DFT results

| compound | symmetry | case | method | quadrupole coupling eQVzz/h of ¹⁷O [MHz] | net spin on the atom (in its Voronoi cell) [electrons] |
|---|---|---|---|---|---|
| monoclinic HfO2 | P21/c | C on O's site next to Si on Hf's site, charge +3, spin 1/2, on the O site with 3 Hf at a mean 2.08 Å, about C1 symmetry, nucleus: O with 1 Si at 1.75 Å and 3 Hf at 2.20 to 2.42 Å, 2.62 Å from the atom with the most spin | r²SCAN on HSE06 geometries | -2.57 | 0.018 |
| alpha-quartz silica | P3221 | Pt_Si center, charge 0, spin 1, about C2 symmetry, nucleus: O with 2 Si at 1.60 to 1.61 Å, 3.99 Å from the atom with the most spin, mean of 2 alike | r²SCAN on HSE06 geometries | -4.92 | 0.013 |